DFT results

RPBE run on interstitial O at the asymmetric 52.2° grain boundary (3 -4 0)/(2 -11 10) (Σ75) in CsCl-type NiAl, site ranked 45 of 141 from the most stable by a learned potential, 0.81 solute atoms per nm² (remark: not checked against measurements) finished: segregation energy from its most stable site in bulk NiAl (negative if bound) = -0.90 eV